| crystal | system | theory | remark | result |
|---|---|---|---|---|
| CoCp2 adsorbed on chlorinated monoclinic HfO2(-111), with 2.3 terminal Cl and 6.9 bridging Cl per nm² | coverage 0.76 per nm², intact | r2SCAN+rVV10 | the gap nearly closes, so it's sensitive to the cell and method | min. nonbonded d(H···Cl), H in adsorbate, Cl in surface 2.72 Å; largest change in Co–C bond distance upon adsorption -0.055 Å; largest C-C bond length change upon adsorption 0.017 Å |
| CH4/c(2×2)-Cl/Cu(100), θ(Cl) = 0.5 ML in fourfold hollow sites | coverage 0.99 per nm², intact | r2SCAN+rVV10 | - | min. nonbonded d(H···Cl), H in adsorbate, Cl in surface 3.02 Å; largest change in C–H bond distance upon adsorption 0.001 Å |
| HNMe2 adsorbed on Ge(111), with one Cl on each top Ge atom | coverage 0.80 per nm², intact | r2SCAN+rVV10 | the gap nearly closes, so it's sensitive to the cell and method | min. nonbonded d(H···Cl), H in adsorbate, Cl in surface 2.84 Å |